{"compound": "reaction Rh(MeCp)(chd)* → Rh(cyclo[C(CH2)CHCHCHCH])(chd)* + H* on Rh(211)", "system": "chd: 1,3-cyclohexadiene", "method": "harmonic transition-state theory on optB88-vdW//rev-vdW-DF2", "remark": "the same calculation in rev-vdW-DF2 missed its lab check on barriers; a bond is so stretched that an adsorbate may be little more than its pieces", "log10 of the backward rate constant in s⁻¹ (300 °C, per site at unit coverages)": -5.4}
{"compound": "conversion of Ta(CH₃CH(CH₂)CH₃)F₄* + H* to TaF₄* + CH₃CH(CH₃)CH₃* over the Al-terminated (110) surface of Al₃Ta", "method": "harmonic transition-state theory on rev-vdW-DF2", "remark": "this method missed its lab check on barriers", "log10 of the backward rate constant in s⁻¹ (300 °C, per site at unit coverages)": 2.6}
{"compound": "decomposition of surface-bound H₂ to 2 surface-bound hydrogen atoms on Mo(110) already carrying 8.0 H per nm²", "system": "1.12 nm² cell", "method": "harmonic transition-state theory on RPBE//rev-vdW-DF2", "log10 of the backward rate constant in s⁻¹ (300 °C, per site at unit coverages)": 5.6, "log10 of the reaction probability per collision from the gas (300 °C, if the layer doesn't block it)": -1.0}
{"compound": "elementary step SiH₂OC(CH₃)(CHC(CH₃)(O))* → SiHOC(CH₃)(CHC(CH₃)(O))* + H* over the Ir(211) slab", "method": "harmonic transition-state theory on r2SCAN+rVV10//rev-vdW-DF2", "remark": "the same calculation in rev-vdW-DF2 missed its lab check on barriers; the saddle is mainly another motion than the bond's breaking", "log10 of the backward rate constant in s⁻¹ (300 °C, per site at unit coverages)": -2.5}
{"compound": "the reaction AlH(CH3)2* + RhF6* → AlH(CH3)2F* + RhF5* on Al/Rh-terminated RhAl(110)", "method": "harmonic transition-state theory on rev-vdW-DF2", "remark": "this method missed its lab check on barriers; a pose with a barely broken bond is lower; only an estimate, as no saddle converged", "log10 of the backward rate constant in s⁻¹ (300 °C, per site at unit coverages)": -22.9}
{"compound": "reaction CCHC* → CHC* + C* on Si-terminated HfSi(210) (axes b < c < a)", "method": "harmonic transition-state theory on optB88-vdW//rev-vdW-DF2", "remark": "the same calculation in rev-vdW-DF2 missed its lab check on barriers; the surface itself rearranges", "log10 of the backward rate constant in s⁻¹ (300 °C, per site at unit coverages)": 5.0}
{"compound": "splitting of surface-bound CuI into adsorbed copper and iodine atoms on Al-terminated CuAl₂(001) in the θ phase", "method": "harmonic transition-state theory on optB88-vdW//rev-vdW-DF2", "remark": "the same calculation in rev-vdW-DF2 missed its lab check on barriers; the surface itself rearranges; the saddle has no imaginary mode on a rigid slab", "log10 of the backward rate constant in s⁻¹ (300 °C, per site at unit coverages)": 11.6}
{"compound": "SiH₃N(C(CH₃)(NCH₃))(CH₃)* → SiH₂N(C(CH₃)(NCH₃))(CH₃)* + H* on the Ru(101̄1) surface", "method": "harmonic transition-state theory on rev-vdW-DF2", "remark": "this method missed its lab check on barriers; it probably has a faster way to split; no saddle, as the path falls straight to the products; a reactant or product has no intact minimum", "log10 of the backward rate constant in s⁻¹ (300 °C, per site at unit coverages)": 6.3}
{"compound": "decomposition of surface-bound CH₃NC(CH₃)NCH to surface-bound CH₃NC(CH₃)N and CH on aluminum-terminated RuAl(100)", "method": "harmonic transition-state theory on rev-vdW-DF2", "remark": "this method missed its lab check on barriers; the program warned about an electronic state", "log10 of the backward rate constant in s⁻¹ (300 °C, per site at unit coverages)": 1.5}
{"compound": "the reaction CH3NH2* → CH3* + NH2* on Co/Si-terminated CoSi(100)", "method": "harmonic transition-state theory on r2SCAN+rVV10//rev-vdW-DF2", "remark": "the same calculation in rev-vdW-DF2 missed its lab check on barriers; the energy of spin polarization is rev-vdW-DF2's; only an estimate, as no saddle converged; the slab's lower magnetic state isn't used", "log10 of the backward rate constant in s⁻¹ (300 °C, per site at unit coverages)": -6.8}
{"compound": "reaction SiH4* → SiH3* + H* on Si-terminated tetragonal MoSi2(112) precovered with 4.0 N(CH3)2 per nm²", "system": "1.24 nm² cell", "method": "harmonic transition-state theory on RPBE//rev-vdW-DF2", "remark": "an adsorbed state may be short-lived; the saddle has no imaginary mode on a rigid slab", "log10 of the backward rate constant in s⁻¹ (300 °C, per site at unit coverages)": 0.3}
{"compound": "NbF* + * → Nb* + F* on Si-terminated NbSi₂(101̄2), with * a surface site", "method": "harmonic transition-state theory on RPBE//rev-vdW-DF2", "remark": "the surface itself rearranges; the saddle has no imaginary mode on a rigid slab; an earlier saddle may be higher", "log10 of the backward rate constant in s⁻¹ (300 °C, per site at unit coverages)": 13.1}
{"compound": "decomposition of surface-bound SiH₃SiH₂SiH₂ to surface-bound SiH₂SiH₂ and SiH₃ on silicon-terminated TaSi₂(101̄2)", "method": "harmonic transition-state theory on r2SCAN+rVV10//rev-vdW-DF2", "remark": "the same calculation in rev-vdW-DF2 missed its lab check on barriers; an adsorbate has partly split", "log10 of the backward rate constant in s⁻¹ (300 °C, per site at unit coverages)": 3.1}
{"compound": "the reaction Ti(CH3)Cl3* + H* → TiCl3* + CH4* on Si-terminated C49-TiSi2(021) (axes a < c < b)", "method": "harmonic transition-state theory on rev-vdW-DF2", "remark": "this method missed its lab check on barriers; the surface itself rearranges; DFT didn't follow the whole path", "log10 of the backward rate constant in s⁻¹ (300 °C, per site at unit coverages)": -3.1}
{"compound": "reaction Co(iPr-dad)2* → Co(CH3CH(CH3)NCHCNCH(CH3)CH3)(iPr-dad)* + H* on Si-terminated CoSi2(111)", "system": "iPr-dad: 1,4-diisopropyl-1,4-diazabutadiene", "method": "harmonic transition-state theory on rev-vdW-DF2", "remark": "this method missed its lab check on barriers; close to its periodic image, so may depend on the cell's size", "log10 of the backward rate constant in s⁻¹ (300 °C, per site at unit coverages)": -15.2}
{"compound": "the reaction SiClCH2CHCH2* → SiCH2CHCH2* + Cl* on Ni/Si-terminated NiSi(111)", "method": "harmonic transition-state theory on RPBE//rev-vdW-DF2", "remark": "a pose that displaces a surface atom is lower", "log10 of the backward rate constant in s⁻¹ (300 °C, per site at unit coverages)": 7.9}